Calculated properties

Crystal; Symmetry; Functional; Remark; Energy of mixing from Te2As2S and Te2P2S in the R-3m structure [meV/atom]
Te2AsPS; #12; rVV10; doubtful: the cell and its end members may not have kept one structure; 6.196